We ran r²SCAN on a (11-20) surface slab of Ca2 F2 S1 (~10 Å thick, indexed on the ordered crystal's axes, outermost Ca replaced by Sr) and found that its CBM depth below vacuum is 0.92 eV. When Al3 Ni4 Zn1 (110) [P4/mmm] (d_slab = 10.1 Å) is calculated with SG4 (remark: doubtful: it includes the strain energy of another functional's geometry), the surface energy per unit area is 1.91 J/m2.